crystal, symmetry, system, method, remark, result
rock-salt Al₀.₇₅Sc₀.₂₅N doped with 12.5 at.% Gd (cation basis), -, "zero external stress, random alloy modelled by one Al₃₀Sc₁₂Gd₆N₄₈ SQS", HSE06 on r2SCAN+rVV10 geometries, this method missed its lab check; 4f levels left out, theoretical band gap (counting any defect levels) 2.04 eV
gas-phase reaction In(NHtBu)3 → In(NH2)(NHtBu)2 + Me2C=CH2, -, -, transition-state theory on PBE0-D3(BJ), not checked against measurements, base-10 logarithm of the high-pressure limiting rate constant (in s⁻¹) at 200 °C -14.9; base-10 logarithm of the high-pressure limiting rate constant (in s⁻¹) at 300 °C -10.0; base-10 logarithm of the high-pressure limiting rate constant (in s⁻¹) at 400 °C -6.6
Ti(OMe)4 adsorbed on α-cristobalite SiO2(101) with 2.4 OSiMe3 and 2.4 OH per nm², -, "coverage 0.61 per nm², intact", RPBE-D3//r2SCAN+rVV10, "not checked against measurements; one of several forms of this termination; counts from the monomer, though the vapour can be largely dimers", binding energy to the surface (negative if bound) -0.87 eV
reaction AlH3(N(CH3)3)* → AlH3* + N(CH3)3* on Ir(111) precovered with 11.6 Al per nm², -, A = 1.03 nm², optB88-vdW//rev-vdW-DF2, "the same calculation in rev-vdW-DF2 missed its lab check on clean surfaces' barriers; the barrier may be too high, as the path starts above the reactants' lowest state; the saddle has no imaginary mode on a rigid slab; the search may have missed a lower arrangement of the layer", "transition-state level on the energy profile, with the gas-phase reactant as zero -0.96 eV"
gas-phase ligand exchange Rh(C2H4)2Cp + AlCl3 → Rh(C2H4)2Cl + AlCpCl2, -, -, transition-state theory with Eckart tunneling on PBE0-D3(BJ)//ωB97X-D3(BJ), "not checked against measurements; in ωB97M-V at 300 °C it's limited by the products' separation, so only an upper bound; a lower saddle may exist", log₁₀[k∞(100 °C)/(cm³ molec⁻¹ s⁻¹)] -26.9; log₁₀[k∞(200 °C)/(cm³ molec⁻¹ s⁻¹)] -22.9; log₁₀[k∞(300 °C)/(cm³ molec⁻¹ s⁻¹)] -20.3; log₁₀[k∞(400 °C)/(cm³ molec⁻¹ s⁻¹)] -18.5
CH3 adsorbed on Si-terminated HfSi(210) (axes b < c < a), -, -, r2SCAN+rVV10//rev-vdW-DF2, the same calculation in rev-vdW-DF2 missed its lab check, ΔE_ads (negative for stable adsorption) -1.85 eV; ΔEf [CH₄(g)/H₂(g) reference] 0.50 eV
amorphous Al₂O₃ surface bearing 7.2 OH groups per nm², -, "reaction O-[C4H12NSi]* + WCl5 → O-WCl4* + [C4H12NSi]Cl at a full inhibitor layer of bis(dimethylamino)dimethylsilane (bound by SiMe2(NMe2)2 + H* → SiC4H12N* + C2H7N; 1.8 per nm²), less one molecule per cell,, 1.11 nm² surface unit cell, gas-phase pressure of 10 Pa", transition-state theory on rev-vdW-DF2//r2SCAN+rVV10, not checked against measurements; an unconfirmed saddle; one patch of a glass that a learned potential made; other bonds change too; the slab has a lower form; with estimated vibrations, "log10 of the first-order rate constant for reaction of the adsorbed species, in s⁻¹, at 400 °C 6.6"
V_O in a-Ga₂O₃, -, "180-atom supercell, sample 8", HSE06 + transition-state theory with r2SCAN prefactors, a learned potential made the glass; not checked against measurements, "activation energy of the defect diffusion coefficient, charge +2, 100–400 °C 1.32 eV; log10 D0 (cm²/s), q = +2, 100–400 °C -2.2"
"Si(100)-(2×1) with coadsorbed NH₂ and H (one pair per dimer, all NH₂ along one edge of the dimer row)", -, "band of the antisymmetric N-H stretch of weakly hydrogen-bonded NH2 bonded to Si (one mode per cell) at the reacting site after the step N-H* + MoO2Cl2 → N-MoO2Cl* + HCl, simulation cell of 1.2 nm²", r2SCAN+rVV10, the product may have lower forms; rough for a hydrogen-bonded group, ν_anh (Morse estimate) 3450 1/cm
AlN, P6₃mc, "Sb_N at the (11-20) prismatic stacking fault, displacement vector 1/2[1-101], charge state 0", PBEsol on r2SCAN geometries, not checked against measurements, "ΔE_seg (site adjacent to the fault plane, nearest position, negative = segregation favored) -1.476 eV"
alpha-GaN, -, "H interstitial (Hᵢ), N↑ − N↓ equivalent to 1 μB at q = 0 and 0 μB at q = -1", hybrid DFT (HSE06), one charge is never the lowest (negative U); such values missed their lab check, 0 K emission peak width (FWHM) for capture of a VBM hole by the -1 charge state 0.44 eV
rock-salt ZrN, Fm-3m, Ag-on-Zr substitution (Ag(Zr)), DFT-PBEsol, not checked against measurements, "V_rel 2.3 Å3; formation energy sensitivity to equibiaxial tensile strain in the (001) plane, ∂E_form/∂ε -63 meV/%; strain derivative of the defect formation energy under uniaxial tension along [100] -26 meV/%"
gas-phase reaction [SrI2]2 → 2 SrI2, -, -, a collision-limit estimate on r2SCAN-D4//PBE0-D3(BJ), not checked against measurements, common logarithm of an upper bound on the high-pressure-limit rate constant in s⁻¹ at 200 °C -4.1; common logarithm of an upper bound on the high-pressure-limit rate constant in s⁻¹ at 300 °C -0.1; common logarithm of an upper bound on the high-pressure-limit rate constant in s⁻¹ at 400 °C 2.8
second transition state in the aqueous cleavage of the Si-As bond of SiH2(OH)-AsH2 (a cluster model of arsenic-doped silicon) by HF2⁻, -, "3 further explicit waters, etchant at 1 mol/L, associative path; at this point: Si-As breaks and H transfer", ωB97M-V/SMD//B3LYP-D4, -, Wiberg index of the scissile Si–As bond to the leaving group 0.34; IAO net charge q(Si) of the central atom 1.33 e; leaving As atom charge (IAO) -0.29 e
bare W(110), -, "reaction C6H13S* → C6H13* + S* at a full inhibitor layer of hexanethiol (bound by HexSH → C6H13S* + ½ H2; 6.1 per nm²), 1.48 nm² cell", RPBE//r2SCAN+rVV10, r2SCAN+rVV10 missed its lab check on layers' densities and losses; the products may lie far above their lowest places; the reference surface relaxed to a lower form, reaction energy with products adsorbed 0.31 eV
N(CH₃)₃ adsorbed on the Al/Sc-terminated Al₃Sc(111) surface, -, -, r2SCAN+rVV10//rev-vdW-DF2, the same calculation in rev-vdW-DF2 missed its lab check, ΔE_ads (negative for stable adsorption) -1.10 eV; E_f [CH₄(g)/NH₃(g)/H₂(g) reference] 1.86 eV
gas-phase dissociative ionization e⁻ + SnMe3(OSiMe3) → SnMe2(OSiMe3) + CH3⁺ + 2 e⁻, -, -, ωB97M-V//ωB97X-D3(BJ), not checked against measurements, 0 K thermochemical threshold energy 12.71 eV
gas-phase dissociation W(C2Me2)(CO)4⁺ → W(C2Me2)(CO)3 + CO⁺, -, C2Me2: 2-butyne, ωB97M-V//ωB97X-D3(BJ), not checked against measurements, ΔE of dissociation at 0 K 8.86 eV
borophosphosilicate glass (BPSG) with 3 B and 2 P atoms per 14 Si atoms (Si₂₈B₆P₄O₇₅ cell), -, "one Ar atom, at rest in the lowest-energy site of one cell, centered 3.11 Å from the nearest atom of the pristine glass, shortest contact Ar–O 3.14 Å", r2SCAN+rVV10, the glass is a bond-switching model, harmonic vibrational frequency of the guest's highest mode with the glass atoms frozen 100 1/cm; 2nd highest harmonic eigenfrequency of the guest with the glass immobilised 90 1/cm; harmonic vibrational frequency of the guest's 3rd highest mode with the glass atoms frozen 60 1/cm
wurtzite ZnO with Li on 4.17% of the cation sites and Ga on 4.17% of the cation sites, -, "stress-free, one quasi-random Zn44Li2Ga2O48 cell, single domain", r2SCAN+rVV10, this method missed its lab check, "piezo coefficient d33 12.7 pm/V; piezo coefficient d31 -6.3 pm/V; piezo coefficient d15 -14.0 pm/V; substrate-clamped piezoelectric response d33,f along c 6.19 pm/V"
bare Mo(110), -, "surface Mo atom (bonded to 10 Mo, and to 2 Cl of the adsorbate; 0.1 Å above the adsorbate-free surface's top heavy atom) beside the adsorbed product of the step MoCl3* → MoCl2* + Cl* (earlier: MoCl5 dissociates at its bond to Cl, then the fragment gives Cl to the face), coverage 0.89 per nm²", RPBE ΔSCF on r2SCAN+rVV10 geometries, "its lab check passed, but had no case like this; the product may have lower forms", "Mo 3d5/2 binding energy (referenced to the Fermi level, calibrated to one measured line) 227.82 eV; Mo 3d5/2 BE shift from the substrate signal -0.08 eV"
gas-phase reaction Ca(Me-amd)2 + H2O → Ca(OH)(Me-amd) + HMe-amd, -, "Me-amd: N,N'-dimethylacetamidinato", transition-state theory on PBE0-D3(BJ), not checked against measurements; the saddle lies below the separated products; the reactants first form a complex; the barrier from the reactants' complex may be much higher, log10 of the pseudo-first-order rate constant in s⁻¹ at 100 Pa of co-reactant and 200 °C 4.8; log10 of the pseudo-first-order rate constant in s⁻¹ at 100 Pa of co-reactant and 300 °C 5.5; log10 of the pseudo-first-order rate constant in s⁻¹ at 100 Pa of co-reactant and 400 °C 6.0
InGaZnO₄ in the amorphous state, -, "O atom (bonded to 3 In and 1 Zn; 2.73 Å from the defect) at an O vacancy (charge 0; the missing O was bonded to 3 In; nearest metals In at 1.7 Å, In at 1.8 Å, In at 2.1 Å, Zn at 3.1 Å and In at 3.2 Å)", DFT (r2SCAN), not checked against measurements; a learned potential made the glass; with the core hole its sign may differ, initial-state ΔBE(O 1s) vs. the O mean in the defect-free film 0.11 eV; defect-induced initial-state shift in the O 1s binding energy of the same atom 0.00 eV
Br on S's site in free-standing monolayer GaS, -, -, hybrid DFT (HSE06), not checked against measurements, q = 0 formation energy w.r.t. solid Br and α-S 1.78 eV
an O vacancy in amorphous In-Ga-Zn oxide (In:Ga:Zn = 1:2:1), -, 171-atom sample no. 3, HISS + transition-state theory with r2SCAN prefactors, a learned potential made the glass; not checked against measurements; the highest saddle's energy is only estimated; corrected for the glass's own relaxation, "activation energy of the defect diffusion coefficient, charge +2, 100–400 °C 1.76 eV; log10 D0 (cm²/s), q = +2, 100–400 °C -1.5"
CH₂ClI → CH₂I + Cl (gas phase), -, -, CCSD(T)//ωB97X-D3(BJ), not checked against measurements, bond dissociation energy (BDE) at 0 K 3.31 eV
bare Ru(0001), -, "C atom (in C10H9Ru; bonded to H, 2 C and Ru; one of 7 alike) of the adsorbed product of the step RuCp2 → C10H9Ru* + H* (RuCp2 dissociates at a C-H bond of a ring), coverage 0.99 per nm²", RPBE ΔSCF on r2SCAN+rVV10 geometries, "its lab check passed, but had no case like this; the product may have lower forms; the hole is probably overscreened in this small cell; a charge-transfer final state, so the main line may lie higher", "C 1s binding energy (referenced to the Fermi level, calibrated to one measured line) 284.89 eV"
atomic O adsorbed on graphite(0001), -, adsorbate density 0.77 nm^-2, RPBE-D3//r2SCAN+rVV10, not checked against measurements, binding energy to the surface (negative if bound) -1.71 eV; ΔE_ads relative to ½ O₂(g) 1.19 eV
initially bare InP(110) surface at HBr coverage of 6.1 nm⁻², -, "reaction HBr(g) → HBr(surface, split or whole), cell area 1.47 nm²", rev-vdW-DF2//r2SCAN+rVV10, "r2SCAN+rVV10 missed its lab check on metals; a rebuilt layer, which a real surface needn't reach", "avg. reaction energy, zero to current coverage -1.34 eV; mean ΔE_rxn from 4.1 nm⁻² up to this coverage -0.59 eV"
rock salt GaN with Zn on 4.17% of the cation sites and Zr on 4.17% of the cation sites, -, "stress-free, one quasi-random Ga44Zn2Zr2N48 cell", r2SCAN+rVV10, this method missed its lab check, energy relative to the wurtzite phase 795.9 meV per formula unit
Co(0001) (clean surface), -, "reaction Mo(NMe2)4 → Mo(NMe2)3* + NMe2* (Mo(NMe2)4 = tetrakis(dimethylamido)molybdenum), supercell area of 0.84 nm²", r2SCAN+rVV10, not checked against measurements, E(adsorbed products) − E(separated reactants) -2.98 eV
"lanthanum-doped monoclinic HfO₂ (P21/c) with a dopant cation fraction of 6.25%, compensating oxygen vacancies at a site fraction of 1.56% and the dopants filling neighboring cation planes one by one along the polar phase's c direction", -, fully relaxed Hf₃₀La₂O₆₃ supercell, HSE06 on r2SCAN+rVV10 geometries, not checked against measurements, theoretical band gap (counting any defect levels) 4.99 eV